Calculated properties

compound & space group & functional & cell volume per atom [Å³ per atom] \\
\hline
tetragonal Hf$_{3}$Ge$_{2}$ & P4/mbm, no. 127 & r2SCAN+rVV10 & 18.6 \\